Calculated properties

Task: estimate the r2SCAN meta-GGA result for an O atom (bonded to 2 In and 2 Zn; 3.51 Å from the defect) at interstitial H (charge -1; as a hydroxyl; nearest metals Zn at 2.4 Å, Zn at 2.4 Å, In at 2.7 Å, In at 2.7 Å and Ga at 2.7 Å) in amorphous phase of In-Ga-Zn-O with 5:1:3 cation stoichiometry (remark: not checked against measurements; a learned potential made the glass; it may ionize in a larger cell; metals trap two of the electrons, and in HSE06 such forms are almost never as stable as charge +1; without the cell's charged background, about 0.2 eV higher per unit of positive charge; with the core hole its sign may differ).
Answer: initial-state O 1s core-level shift (CLS) from the mean O binding energy in the defect-free film -0.26 eV and ΔEB(O 1s, initial state) with respect to the same site in the defect-free cell 0.06 eV